First-principles data

Ru2Co2PtAl5 [P4mm] by MACE-MPA-0 (machine-learned potential) => volume per atom 13 Å³/atom
BaPbTi2O6 [Amm2], +1.6% uniaxial strain along [001] by PBEsol (remark: doubtful) => hole conductivity effective mass (directional harmonic mean) 1.267 m_e